Computed values

LAK on r2SCAN geometries run on amorphous multicomponent oxide with In, Ga and Zn cations in a mole ratio of 2:1:3, Zn atom (bonded to 4 O; 3.79 Å from the defect) at an O vacancy holding one H (charge +1; as H on metal; the missing O was bonded to 1 In, 1 Ga and 2 Zn; nearest metals Zn at 1.8 Å, Zn at 1.9 Å, In at 2.2 Å, Ga at 2.3 Å and Zn at 3.4 Å) (remark: such values missed their lab check; a learned potential made the glass) finished: nuclear quadrupole coupling constant C_Q of ⁶⁷Zn = 21.5 MHz
HSE06 on r2SCAN geometries run on a-GaZnO (Ga:Zn = 1:5), Zn atom (bonded to 3 O; to 4 O without the defect; 2.68 Å from the defect) at an O vacancy holding two H (charge +2; as one H on metal and a hydroxyl; the missing O was bonded to 4 Zn; nearest metals Zn at 1.9 Å, Zn at 2.0 Å, Zn at 2.4 Å, Zn at 2.7 Å and Zn at 3.5 Å) (remark: such values missed their lab check; a learned potential made the glass) finished: nuclear quadrupole coupling constant C_Q of ⁶⁷Zn = 50.6 MHz
LAK on r2SCAN geometries run on amorphous In-Zn oxide (In:Zn = 1:3), Zn atom (bonded to 4 O and 1 H; to 4 O without the defect; 1.81 Å from the defect) at an O vacancy holding two H (charge 0; as two H on metals; the missing O was bonded to 1 In and 3 Zn; nearest metals In at 2.0 Å, Zn at 2.1 Å, Zn at 2.1 Å, Zn at 2.3 Å and In at 3.3 Å) (remark: such values missed their lab check; a learned potential made the glass) finished: nuclear quadrupole coupling constant C_Q of ⁶⁷Zn = 31.1 MHz
LAK on r2SCAN geometries run on a-GaZnO (Ga:Zn = 1:1), Zn atom (bonded to 4 O; 3.67 Å from the defect) at an O vacancy with one H 2.2 Å away (charge -1; as H on metal; the missing O was bonded to 1 Ga and 3 Zn; the metals nearest to the vacant site are Ga at 1.5 Å, Zn at 1.7 Å, Zn at 1.8 Å, Zn at 2.0 Å and Ga at 3.3 Å) (remark: such values missed their lab check; a learned potential made the glass; metals trap two of the electrons; the sign means little, as η is near 1) finished: nuclear quadrupole coupling constant C_Q of ⁶⁷Zn = -20.9 MHz
DFT-r2SCAN run on amorphous In-Zn oxide (In:Zn = 1:2), Zn atom (with a share of the trapped electrons; neighbours O at 1.90, 1.94 and 1.99 Å; nearest metal In at 2.54 Å; 2.31 Å from the defect) at interstitial H (charge -1; as a hydroxyl; nearest metals Zn at 2.3 Å, Zn at 2.5 Å, In at 2.6 Å, In at 2.6 Å and In at 2.8 Å) (remark: such values missed their lab check; a learned potential made the glass; it may ionize in a larger cell; metals trap two of the electrons, and in HSE06 such forms are almost never as stable as charge +1; includes a lasting rearrangement of the glass) finished: nuclear quadrupole coupling constant C_Q of ⁶⁷Zn = -13.6 MHz, electric field gradient asymmetry parameter = 0.66
HSE06 on r2SCAN geometries run on amorphous multicomponent oxide with In, Ga and Zn cations in a mole ratio of 1:3:6, Zn atom (bonded to 4 O and 1 H; to 4 O without the defect; 1.88 Å from the defect) at interstitial H (charge -1; as H on metal; nearest metals Zn at 1.6 Å, Zn at 1.9 Å, Zn at 2.7 Å, Ga at 2.9 Å and Zn at 3.3 Å) (remark: such values missed their lab check; a learned potential made the glass; usually not the lowest form at this charge; includes a lasting rearrangement of the glass) finished: nuclear quadrupole coupling constant C_Q of ⁶⁷Zn = -19.6 MHz
DFT-r2SCAN run on a-InZnO (In:Zn = 1:5), Zn atom (bonded to 4 O; 3.47 Å from the defect) at an O vacancy (charge 0; the missing O was bonded to 1 In and 3 Zn; nearest metals Zn at 1.7 Å, Zn at 1.7 Å, Zn at 1.7 Å, In at 2.5 Å and In at 3.4 Å) (remark: such values missed their lab check; a learned potential made the glass) finished: nuclear quadrupole coupling constant C_Q of ⁶⁷Zn = -20.0 MHz, electric field gradient asymmetry parameter = 0.53
r2SCAN with semicore states run on a-GaZnO (Ga:Zn = 1:2), Zn atom (bonded to 4 O at 1.96 to 2.16 Å), non-defective cell, melt-quench realization 4 (remark: such values missed their lab check; a learned potential made the glass) finished: nuclear quadrupole coupling constant C_Q of ⁶⁷Zn = 32.5 MHz
HSE06 on r2SCAN geometries run on a-InZnO (In:Zn = 1:1), Zn atom (bonded to 4 O; 3.96 Å from the defect) at an O vacancy holding one H (charge +1; as H on metal; the missing O was bonded to 1 In and 2 Zn; nearest metals Zn at 1.8 Å, Zn at 1.9 Å, In at 2.4 Å, In at 3.4 Å and Zn at 3.5 Å) (remark: such values missed their lab check; a learned potential made the glass) finished: nuclear quadrupole coupling constant C_Q of ⁶⁷Zn = -25.7 MHz